Computed values

At the harmonic transition-state theory on RPBE//rev-vdW-DF2 level, loss of one Br atom from adsorbed SiHBr₃ to the surface, forming SiHBr₂* and Br*, on Si-terminated Mo₃Si(110) (remark: it probably has a faster way to split; DFT didn't follow the whole path; the reactant is unbound in this method, so this means little) shows a log₁₀ of the forward rate constant k_f (s⁻¹) at 200 °C of 13.0, a log₁₀ of the forward rate constant k_f (s⁻¹) at 300 °C of 13.1 and a log₁₀ of the forward rate constant k_f (s⁻¹) at 400 °C of 13.0.